DFT results

Task: estimate the r²SCAN (our DFT code, on a learned potential's structure) result for a Σ = 17 (223) boundary in rhodium.
Answer: specific resistance γR 0.4112 fΩ m²

Q: What does LDA (SIESTA, on a learned potential's structure, single-ζ) give for model 2 of the Σ5(210) boundary in copper doped with sulfur at interstitial position 2?
A: The specific resistance γR is 0.5843 fΩ m².